DFT results

Ti3GeO8 (P-4m2), Nb substituting for Ti (site 1 of 2), 1 in 12 / DFT (r2SCAN) / substitution energy: 1.67 eV
InAl5As5Sb (Pm), S-for-As substitution (site 2 of 5), substituted fraction x = 1/20 / DFT (r2SCAN) / substitution energy: 0.38 eV